DFT results

DFT (PBEsol) run on HfSi2 (space group #15), Na_Si center (next to 4 Hf and 4 Si), on 1 of 20 sublattice sites finished: density of states within about 0.4 eV of the Fermi energy = 0.244 states/eV per atom